Mg6Rh2Ir in P-3m1, #164; r²SCAN; interband part of Im ε(ω) at a photon energy of 3 eV: 9.7; interband part of Im ε(ω) at a photon energy of 5 eV: 4.8
AuSn in I4/mmm; r²SCAN; interband part of Im ε(ω) at a photon energy of 3 eV: 5.4; interband part of Im ε(ω) at a photon energy of 5 eV: 3.1
Ca6AgZn5 in Cmmm, #65; r²SCAN; interband part of Im ε(ω) at a photon energy of 0.5 eV: 49; interband part of Im ε(ω) at a photon energy of 0.75 eV: 15; interband part of Im ε(ω) at a photon energy of 1 eV: 7.3; interband part of Im ε(ω) at a photon energy of 1.25 eV: 4.7; interband part of Im ε(ω) at a photon energy of 1.5 eV: 3.8; interband part of Im ε(ω) at a photon energy of 2 eV: 5.8
Ca3Pd2Ga3Ge in P-62m, #189; r²SCAN; interband part of Im ε(ω) at a photon energy of 0.5 eV: 82; interband part of Im ε(ω) at a photon energy of 0.75 eV: 50; interband part of Im ε(ω) at a photon energy of 1 eV: 29; interband part of Im ε(ω) at a photon energy of 1.25 eV: 26; interband part of Im ε(ω) at a photon energy of 1.5 eV: 24; interband part of Im ε(ω) at a photon energy of 2 eV: 17
Y3Zn4Ga4 in Immm, #71; r²SCAN; interband part of Im ε(ω) at a photon energy of 3 eV: 14; interband part of Im ε(ω) at a photon energy of 5 eV: 9.3
Ca2YAu6 in C2/m, #12; r²SCAN; interband part of Im ε(ω) at a photon energy of 0.5 eV: 61; interband part of Im ε(ω) at a photon energy of 0.75 eV: 45; interband part of Im ε(ω) at a photon energy of 1 eV: 32; interband part of Im ε(ω) at a photon energy of 1.25 eV: 28; interband part of Im ε(ω) at a photon energy of 1.5 eV: 20; interband part of Im ε(ω) at a photon energy of 2 eV: 14
Fe2NiAl in F-43m; r²SCAN; interband part of Im ε(ω) at a photon energy of 3 eV: 13; interband part of Im ε(ω) at a photon energy of 5 eV: 6.7
TiNbAuZn in Pmmm, #47; r²SCAN; interband part of Im ε(ω) at a photon energy of 3 eV: 17; interband part of Im ε(ω) at a photon energy of 5 eV: 4.7